- protolytic elimination of CH4 from Sn(CH3O)2(CH3)2 + CH3OH to form Sn(CH3O)3(CH3) in the gas phase: ωB97X-D3(BJ) internuclear separation of the reacting Sn–C bond in the first reactant 2.11 angstrom, Sn–C Mayer bond order in the first reactant (reacting bond) 1.07, Hirshfeld partial charge on the Sn atom of the first reactant 0.66 e, bond distance d(H–O) (reactant 2, reacting bond) 0.96 angstrom, second-reactant Mayer bond order for the H–O bond that undergoes reaction 0.98